First-principles data

Within DFT-r2SCAN, CaMgAl (Imma) is found to have a spectral extent of optical hyperbolicity of 0.00 eV and an absorptive part ε_2 of the interband dielectric function averaged from 800 to 2500 nm of 34.

The 193Ir Mössbauer effect in PdIrSe₄ (P2/m, monoclinic) was studied in r2SCAN+rVV10, where its δ_IS (Ir, rel. to Ir metal) equals -0.46 mm/s.